Calculations on Mg3RhCu2 [No. 164] with PET-OMat-S (machine-learned potential) yield a K0 of 84 GPa.

With PET-MAD-S 1.6 (machine-learned potential), we obtain for ordered AlAs0.6Sb0.4 [No. 44] a K0 of 60 GPa.

Calculations on ordered CaGa2Se2.5S1.5 [No. 1] with PBEsol yield a K0 of 39 GPa.

Calculations on SrAl2Se4 [No. 125] with r²SCAN yield a K0 of 34 GPa.

With PET-OMAD-S (machine-learned potential), we obtain for ordered Ga0.375Al0.625Sb [No. 160] a K0 of 48 GPa.

With PBEsol, we obtain for ordered Cd0.2Mg0.4Zn0.4S0.2Te0.8 [No. 8] a K0 of 45 GPa.

Calculations on Ti4S5O [No. 5] with SevenNet-l3i5 (machine-learned potential) yield a K0 of 76 GPa.

Calculations on La3NOSeS [No. 8] with SevenNet-0 (machine-learned potential) yield a K0 of 44 GPa.